At the PBEsol on HSE06 geometries level, Si on Al's site next to Zr on Al's site in alpha-Al2O3 [R-3c] (charge -1, spin 1/2, about C1 symmetry, nucleus: Al with 6 O at 1.71 to 2.15 Å, 3.38 Å from the atom with the most spin) (remark: this charge is never the stable one; the isotropic part lacks core polarization) shows an isotropic hyperfine parameter a for ²⁷Al of 33.8 MHz and a ²⁷Al dipolar hyperfine coupling b (A∥ = a_iso + 2b) of 0.91 MHz.
According to binary-encounter-Bethe (BEB) theory on G0W0 levels//ωB97X-D3(BJ), gaseous CF3CHFCF3 (name: 1,1,1,2,3,3,3-heptafluoropropane) (remark: not checked against measurements) has a kiz (Maxwellian, Te = 2 eV) of 2.1e-17 m³/s, a kiz (Maxwellian, Te = 3 eV) of 4e-16 m³/s, a kiz (Maxwellian, Te = 5 eV) of 5.2e-15 m³/s and a kiz (Maxwellian, Te = 10 eV) of 4.6e-14 m³/s.
According to transition-state theory on r2SCAN+rVV10, the reaction Al(CH3)2* → AlCH3* + CH3* (decomposition of an adsorbed fragment; the group's CH3 moves to a surface Al atom that is bonded to its site, and its Al atom bonds to a surface As atom that is two bonds from its site) at two bonded surface atoms (Al-CH3 and As-Al(CH3)2) on otherwise clean AlAs(110) (1.36 nm² cell) (remark: this method missed its lab check on barriers; the surface rearranged as it relaxed) has a log₁₀ of the first-order rate constant for crossing the barrier from the start of the path, in s⁻¹, at 400 °C of 10.4, a log₁₀ of the first-order rate constant for crossing the barrier from the start of the path, in s⁻¹, at 550 °C of 10.9 and a log₁₀ of the first-order rate constant for crossing the barrier from the start of the path, in s⁻¹, at 700 °C of 11.2.
According to rev-vdW-DF2, the reaction Rh(EtCp)(cod)* → Rh(cod)* + (EtCp)* on Rh(111) precovered with 5.7 NH per nm² (1.57 nm² cell, cod: 1,5-cyclooctadiene) (remark: the saddle is mainly another motion than the bond's breaking) has a length of the breaking Rh-C bond in the transition state of 2.23 Å, a magnitude of the imaginary vibrational wavenumber at the saddle point, slab kept rigid of 53 1/cm, a q_Bader(ads) at the TS of -0.12 e and a zero-point energy correction to the forward activation energy of -0.18 eV.